{"formula": "Ba₃P (barium phosphide)", "sg": "P-31m, No. 162", "case": "(0001) slab", "xc": "r2SCAN+rVV10", "surface energy [J/m²]": 0.3}
{"formula": "intermetallic NiRuAl₂(100) surface", "sg": "P4/mmm, No. 123", "case": "nonmagnetic calculation", "xc": "r2SCAN", "surface energy [J/m²]": 2.3}